crystal, symmetry, system, theory, computed E_gap [eV]
Sc2AlSi2(100) surface, "P4/mbm, tetragonal", 13.1 Å film, BLYP, 0.00